First-principles data

silicon, N_Si-S_Si, charge 0, spin 1/2, about C3v symmetry, nucleus: Si with 4 Si at 2.35 to 2.38 Å, 3.8 Å from the atom with the most spin, mean of 6 alike; HSE06 (remark: the cell is far too small for this state; sensitive to the k-mesh; the isotropic part lacks core polarization); isotropic ²⁹Si hyperfine coupling a: -14.8 MHz; axial ²⁹Si hyperfine coupling b (A∥ = a + 2b): -0.65 MHz
wurtzite AlN (P63mc), Sc on Al's site next to interstitial N, in its lowest form at each charge; DD-r2SCAN (remark: not checked against measurements); lowest principal value of the elastic dipole (positive if it expands the crystal) (charge -1, Fermi level at the valence band top): 7.7 eV; middle principal value of the elastic dipole (positive if it expands the crystal) (charge -1, Fermi level at the valence band top): 32.2 eV; highest principal value of the elastic dipole (positive if it expands the crystal) (charge -1, Fermi level at the valence band top): 32.4 eV
orthorhombic titanium disilicide (Cmcm, No. 63), vacancy-assisted Pt migration, substituting for Si, with an Si vacancy partner, cell setting a < c < b, rich conditions bounded by the elemental phases or by spontaneous vacancy formation, other compounds neglected; optB86b-vdW on r2SCAN geometries (remark: the same calculation in r2SCAN missed its lab check; diffusion in real samples may be far faster); activation energy of diffusion with equilibrium vacancies (Ti-rich): 1.44 eV; activation energy of diffusion with equilibrium vacancies (Si-rich): 2.29 eV
Ga dangling bond with two Sb and one O back-bond near the Al2O3/Ga-terminated GaSb(001) interface, 0.2 Å into the GaSb from interface 1, the upper cation-terminated (001) face of GaSb against Al2O3, total charge 0, reaction: Ga• + H2O → Ga-OH + H; r2SCAN+rVV10 (remark: one path at one site in one model; the released atom ends up bonded, not free; the products have a lower arrangement; not checked against measurements); energy of the final state relative to the neutral dangling bond alone and H2O in the gas: -0.56 eV
amorphous oxide with a metal composition of In:Ga:Zn = 1:4:1, Ga atom (with a share of the trapped electrons; neighbours O at 1.94, 1.94, 1.95 and 2.22 Å; nearest metal Ga at 2.42 Å; 1.72 Å from the defect) at an O vacancy (charge 0; the missing O was bonded to 3 Ga; nearest metals Ga at 1.2 Å, Ga at 1.7 Å, Ga at 3.0 Å, Zn at 3.1 Å and Ga at 3.5 Å); r2SCAN (remark: not checked against measurements; a learned potential made the glass; with the core hole its sign may differ); initial-state Ga 1s binding-energy shift (relative to its element's mean in the defect-free film): -0.20 eV; initial-state Ga 1s binding-energy shift (relative to the same atom without the defect): -0.03 eV
reaction Ru(dmpd)2* → Ru(dmpd)* + dmpd* on Ru(0001) precovered with 0.6 dmpd per nm², 1.59 nm² cell, dmpd: 2,4-dimethylpentadienyl; RPBE//rev-vdW-DF2 (remark: the path may rise further; any barrier to entering the layer is left out; only an estimate, as no saddle converged); energy of the transition state relative to the gas-phase reactant: 2.61 eV
gallium arsenide, Si_As-Zn_Ga, charge -1, spin 1/2, about C3v symmetry, nucleus: Si with 3 Ga at 2.38 Å and 1 Zn at 2.55 Å, part of the defect and with the most spin; PBEsol on HSE06 geometries; net spin on the atom (in its Voronoi cell): 0.265 electrons
NH2/H-terminated GaN(10-10) (NH2 on every top Ga, H on every top N) with 8.1 HF nm⁻² adsorbed, 0.99 nm² supercell; r2SCAN+rVV10; mean Bader charge (added H bonded to 1 N): 0.46 e; mean H-N bond length (added H bonded to 1 N): 1.042 Å
monoclinic hafnia, La_Hf-Cu_i, spin magnetic moments of 0 and 1 μB in charge states +2 and +1, respectively, metastable in charge state +1; HISS (remark: such values missed their lab check); emission width at 0 K (electron capture at charge +2): 0.61 eV
Zn-doped polar orthorhombic Hf0.5Zr0.5O2 (Pca2₁) with Zn on 3.12% of cation sites and charge-compensating vacancies on 1.56% of O sites, (111)-oriented film at -2% epitaxial strain, biaxial, one Zr16Hf15ZnO63 special quasirandom structure, uniform switching through the Pbcm phase, oxygen ions passing through the cation planes; PBEsol (remark: not checked against measurements); switching barrier: 131.3 meV per formula unit; energy of the reversed state relative to the start, with the dopants left in place: 1.2 meV per formula unit; spontaneous polarization (half the charge switched along c): 64.6 μC/cm²
amorphous In-Ga-Zn oxide (In:Ga:Zn = 1:1:2), Zn atom (neighbours O at 1.92, 2.00 and 2.05 Å; H at 1.69 Å; nearest metal Zn at 3.03 Å; 1.69 Å from the defect) at an O vacancy holding one H (charge +1; as H on metal; the missing O was bonded to 1 Ga and 3 Zn; nearest metals Zn at 1.8 Å, Zn at 1.8 Å, Zn at 2.2 Å, Ga at 2.7 Å and Zn at 3.3 Å); LAK on r2SCAN geometries (remark: such values missed their lab check; a learned potential made the glass; the sign means little, as η is near 1); quadrupole coupling C_Q of ⁶⁷Zn: 13.0 MHz; field-gradient asymmetry η: 0.99
gaseous SiMe3(hfac), name: (hexafluoroacetylacetonato)trimethylsilane; G0W0@ωB97X-D3(BJ)//ωB97X-D3(BJ); binding energy of occupied level 13 (counted from the highest, with levels of like energy grouped): 15.5 eV; binding energy of occupied level 14 (counted from the highest, with levels of like energy grouped): 15.8 eV; binding energy of occupied level 15 (counted from the highest, with levels of like energy grouped): 16.1 eV; binding energy of occupied level 16 (counted from the highest, with levels of like energy grouped): 16.4 eV; binding energy of occupied level 17 (counted from the highest, with levels of like energy grouped): 17.1 eV; binding energy of occupied level 18 (counted from the highest, with levels of like energy grouped): 17.2 eV
bulk Al2O3 crystal (R-3c), etch reaction 1/2 Al2O3(s) + 3 HCl(g) + CH3CN(g) → AlCl3(CH3CN)(g) + 1.5 H2O(g); r2SCAN+rVV10; overall reaction energy per atom removed: 0.22 eV
gas-phase dissociative ionization e⁻ + BMe2(dmp) → BMe2⁺ + dmp + 2 e⁻, dmp: 3-dimethylaminopropyl; CCSD(T)//ωB97X-D3(BJ) (remark: not checked against measurements); thermochemical threshold energy at 0 K: 11.09 eV
near-interface Ta_Al in an a-Al2O3/a-InGa3Zn2O8 stack, d = 0.1 Å from interface 1 into a-InGa3Zn2O8, local coordination 5 × O; TASK (remark: one site in one model; shallow levels aren't counted); stable charge across the gap of amorphous InGa3Zn2O8: 2 e
amorphous In-Ga-Zn oxide (In:Ga:Zn = 3:2:1), O atom (neighbours Ga at 1.84 Å (which has 4 O), In at 2.12 Å (5 O), In at 2.21 Å (6 O); 2.47 Å from the defect) at an O vacancy (charge 0; the missing O was bonded to 2 In and 2 Ga; nearest metals Ga at 1.7 Å, Ga at 1.8 Å, In at 2.0 Å, In at 2.4 Å and In at 3.5 Å), 1 eV broadening, energy scale calibrated to ZnO's measured peak; r2SCAN with a full core hole (remark: such values missed their lab check; a learned potential made the glass; includes a lasting rearrangement of the glass); onset of the O K-edge absorption (where the cross-section reaches 0.25 Mb): 531.71 eV; centroid of the O K-edge absorption (over 528 to 548 eV): 538.29 eV; peak energy of the O K-edge absorption (1st of 2 peaks): 534.1 eV; peak energy of the O K-edge absorption (2nd of 2 peaks): 537.7 eV
migration of silicon in the plane of the coincidence interface between Ir(111) and the Ti-terminated (111) face of TiN, near-coincidence 16:13 cell, rotated through 13.9°, TiN layer under 0.8% and 0.8% in-plane strain; PBEsol (remark: the same calculation in r2SCAN missed its lab check; an idealized interface; metastable, as the host can rebuild around the defect); activation energy including any defect formation (along [-101]): 3.44 eV; activation energy including any defect formation (along [1-21]): 3.44 eV; activation energy in the easiest direction minus the bulk's: -0.17 eV; activation energy in the easiest direction minus the bulk's, plus the segregation energy: -0.25 eV
amorphous Ga-Zn oxide (Ga:Zn = 5:1), Ga atom (with a share of the trapped electrons; neighbours O at 1.89, 1.90, 1.95 and 2.10 Å; nearest metal Ga at 2.38 Å; 1.45 Å from the defect) at an O vacancy with one H 3.9 Å away (charge -1; as H on metal; the missing O was bonded to 2 Ga and 2 Zn; the metals nearest to the vacant site are Ga at 1.4 Å, Ga at 1.7 Å, Ga at 2.1 Å, Ga at 3.0 Å and Ga at 3.6 Å); LAK ΔSCF on r2SCAN geometries (remark: not checked against measurements; a learned potential made the glass; metals trap two of the electrons; without the cell's charged background, about 0.2 eV higher per unit of positive charge); core-level Ga 2p binding-energy shift (relative to its element's mean in the defect-free film): -0.88 eV
the aqueous cleavage of the Si-Si bond of Si(OH)3-SiH2F (a cluster model of silicon) by OH⁻, 3 further explicit waters, etchant at 1 mol/L, associative path; DLPNO-CCSD(T)/CBS//B3LYP-D4 plus ωB97M-V/SMD solvation (remark: this method missed its lab check; the change with temperature is unreliable); log10 of the Eyring rate per bond in s⁻¹ (80 °C, 1 mol/L of etchant): 5.0
bare β-Si3N4 (0001) surface, C atom (in C6H18N3Ti; bonded to 3 H and N; one of 6 alike) of reacted Ti(NMe2)4 (split into C6H18N3Ti (on N and Si) and C2H6N (on Si)), at a coverage of 0.67/nm²; r2SCAN ΔSCF on r2SCAN+rVV10 geometries (remark: not checked against measurements; the surface is metastable, as it has a lower form; other products may be lower); core-level C 1s binding-energy shift (relative to C bonded to 3 H and N in gaseous Ti(NMe2)4, a mean over 8 such atoms): 0.27 eV; initial-state part of the C 1s shift (relative to C bonded to 3 H and N in gaseous Ti(NMe2)4, a mean over 8 such atoms): 1.37 eV; final-state (screening) part of the C 1s shift (relative to C bonded to 3 H and N in gaseous Ti(NMe2)4, a mean over 8 such atoms): -1.10 eV
monoclinic AuAl intermetallic (P2_1/m, No. 11), O_i-V_Al, Al vacancy at Wyckoff 2e, nearest Au neighbor at 2.61 Å, β = 92°; PBEsol (remark: not checked against measurements; a lower pair with a displaced host atom isn't counted; only metastable, as the same atoms are lower as a pair); formation energy relative to that of O's most stable site (extreme Au-rich limit, where a native defect costs no energy): 1.29 eV; formation energy relative to that of O's most stable site (extreme Al-rich limit, where a native defect costs no energy): 3.20 eV; formation energy relative to that of O's most stable site (chemical potentials midway between their two extremes): 2.24 eV
(La, Sc) co-substituted perovskite BaTiO3 (4 La on Ba sites and 4 Sc on Ti sites per 8 formula units), single SQS, relaxed to zero stress; r2SCAN+rVV10 (remark: not checked against measurements); energy relative to 0.5 perovskite BaTiO3 + 0.5 perovskite LaScO3: 55.7 meV per formula unit
bixbyite indium(III) oxide, As_O defect; DD-RSH-CAM (remark: an unsure finite-size correction; the carriers may be the host's own; a charge may not be stable; the host's gap may be too wide; this method missed its lab check); transition level above valence band (+7/+5): 1.49 eV; transition level below conduction band (+7/+5): 2.19 eV
In on Zr's site in amorphous Ni50Zr50, mean over sites; PBEsol on r2SCAN geometries (remark: the same calculation in r2SCAN missed its lab check; a learned potential made the glass; only 2 sites gave a value; sites were chosen for an easy hop of the host's atom); activation energy of the vacancy hop relative to Zr's own (barrier difference less binding): 0.06 eV